crystal; space group; theory; result
Ti3Si; Pmmn, No. 59; r2SCAN; "unscreened plasma energy of the conduction electrons 2.63 eV; minimum unscreened plasma energy over polarizations 2.46 eV; lowest plasmon energy 17.74 eV; solar absorptance αs (opaque) 42 %; visible light transmission (VLT) through a 10 nm film 20 %; spectral width of the hyperbolic regime 0.00 eV"
AgIr5La8; I-4, No. 82; r2SCAN; calculated fundamental gap including spin–orbit effects 0.00 eV
Li3YSe3; R-3; r2SCAN; "modulus of rigidity 26.7 GPa; Young's modulus 65.9 GPa; Poisson's ratio 0.23; density 3.72 g/cc; bulk modulus −V(∂P/∂V) 40.9 GPa; universal anisotropy index A^U 0.11"
Rh7Ni2Sr3; R-3m, No. 166; r2SCAN; "C11 193 GPa; C12 95.4 GPa; C13 88.5 GPa; C33 214 GPa; C44 44.9 GPa; C14 8.5 GPa"
LaRhPt; P-6m2; r2SCAN; "λ_dip (reflectance) 420 nm; dip reflectivity R_dip 53 %"
Cu3O2F2; P21/c; r2SCAN; magnetic moment 0.00 μB/atom
Ba2Zn4SnSi3; P-4m2; r2SCAN; "plasma frequency 4.48 eV; RMS Fermi velocity 9.59 ×10⁵ m/s; λ × ρ0 25.8 ×10⁻¹⁶ Ω m²; lowest plasma frequency ωp 1.14 eV; maximum Drude plasma frequency 5.42 eV; product of resistivity and electron mean free path along the most favourable axis 17.9 ×10⁻¹⁶ Ω m²"
Ca6YSe8; Fm-3m; r2SCAN+rVV10; "mean Bader atomic volume of calcium 13.8 Å³; mean Bader atomic volume of yttrium 15.0 Å³; mean Bader atomic volume of selenium 38.6 Å³"
Sc2Pd3Zn2; C2/m; r2SCAN; "average partial charge on scandium by Bader partitioning 1.63 e; average partial charge on palladium by Bader partitioning -1.09 e; average partial charge on zinc by Bader partitioning 0.00 e"
Y2IrAl4Ge2; I4/mmm; r2SCAN; "average partial charge on yttrium by Bader partitioning 1.56 e; average partial charge on iridium by Bader partitioning -5.41 e; average partial charge on aluminum by Bader partitioning 1.67 e; average partial charge on germanium by Bader partitioning -2.19 e"
In5Br4Cl; R-3m, No. 166; r2SCAN+rVV10; DOS-weighted average of E − E_VBM over occupied Cl 3p states -3.72 eV
CaMg2(PO4)2; P-3; r2SCAN; "minimum phosphorus–oxygen bond distance d_min 1.51 Å; minimum magnesium–oxygen bond distance d_min 1.89 Å; minimum calcium–oxygen bond distance d_min 2.40 Å"
Al5Au13; C2/m, No. 12; r2SCAN; volume per atom 16.9 A^3/atom
Hg2AgAcF8; I-4m2, No. 119; r2SCAN; "hull distance 56 meV per atom; E_coh 3.67 eV/atom; density 7.93 g/cc; energy of formation including the spin-orbit interaction -2.455 eV/atom"
CaTiWP3O12; Cc, No. 9; r2SCAN+U; "hole effective density of states (Nv) at room temperature 5.5e+20 cm⁻³; ΔE to next VB (same spin) 0.00 eV; energy distance to the opposite-spin VBM 0.97 eV"
ZnAg2MgY4; R-3m, No. 166; r2SCAN; calculated band-gap energy 0.00 eV